Simulation summary

## cristobalite-like boron phosphate, (001) plane strained biaxially by +1.5%
r2SCAN+D3(BJ) results
strain energy per atom: 0.494 meV per atom
average in-plane normal stress (+ tensile, − compressive): 1.344 GPa